AuAlTe2 in R-3m
functional: DFT (PBE)
computed band gap: 0.00 eV

GaInPSb in No. 156, (0001)-plane biaxial strain: -0.5%
functional: r²SCAN+D3(BJ)
computed smallest direct gap: 0.423 eV

Mn$_2$SrBa$_2$O$_7$ in No. 139
functional: DFT (r2SCAN)
largest spin moment on one atom: 2.870 μB

hexagonal close-packed Pd, +2% (10$\bar{1}$0) biaxial strain, out-of-plane dimension fixed
functional: EAM (force field)
energy relative to the unstrained cell: 14.84 meV/atom
mean in-plane stress, positive in tension: 7.586 GPa